Simulation summary

Crystal	Symmetry	Functional	Energy relative to the composition-weighted average of SiGe and SiC in their Imm2 forms [meV per atom]
Si₆GeC₅	Cm	GFN1-xTB (tight binding)	91.30